First-principles data

Formula; Symmetry; Case; Theory; Remark; Result
Cs2GeI2Cl4; I4/mmm, #139; wavelength: 193, thickness: 2000, diameter: 50, bias: 3, gap: HSE06, bands: semilocal, electron mobility: 30; a device simulation on DFT inputs; with an input set by hand; electron drift mobility in the photodiode 30.0 cm²/(V s)
Sr3As4; Fdd2; -; a fit to the RPA's screening (on r2SCAN's bands); -; inverse screening length 1.18 Å⁻¹